When diffusion of the interstitial F along the Σ9 (221)[1-10] symmetric tilt grain boundary in CsCl-type NiAl is calculated with DFT (r2SCAN) (remark: not checked against measurements), the segregation energy from the same defect in bulk NiAl (negative if bound) is -2.26 eV.